DFT results

Task: estimate the GGA-PBEsol result for ZrAl2Ge (space group I4/mmm).
Answer: volume 17.1 Å³ per atom

Task: estimate the GGA-PBEsol result for Ni2As (space group Immm).
Answer: volume 12.6 Å³ per atom

Q: What does r²SCAN give for AuSiAs (space group R3m) (ε_[11-20] = -3%, uniaxial)?
A: The volume is 22.1 Å³ per atom.

Task: estimate the optB88-vdW result for LiHg2TlS4 (space group I-42m).
Answer: volume 25.8 Å³ per atom

Q: What does HSE give for CaAu5 (space group F-43m)?
A: The volume is 19.9 Å³ per atom.

Task: estimate the HSE result for BaSrAsI (space group R3m) (+0.8% (11-20) biaxial strain).
Answer: volume 39.6 Å³ per atom

Task: estimate the PET-MAD-S 1.6 (machine-learned potential) result for Ta3Nb3As3Sb2P (space group C2) (at p = 4 GPa).
Answer: volume 18.0 Å³ per atom

Q: What does r2SCAN+SOC give for Ti2PdAu3 (space group P4mm)?
A: The volume is 16.3 Å³ per atom.

Q: What does GGA-PBEsol give for InGaTe (space group P3m1) (+2% uniaxial strain along [0001])?
A: The volume is 26.3 Å³ per atom.

Q: What does r²SCAN give for Cs2KMoF6 (space group Fm-3m)?
A: The volume is 19.5 Å³ per atom.

Task: estimate the OFR2 result for Hf2WN3 (space group I4/mmm).
Answer: volume 11.0 Å³ per atom

Task: estimate the vdW-DF-cx result for ZrPd2O6 (space group P-31m).
Answer: volume 11.3 Å³ per atom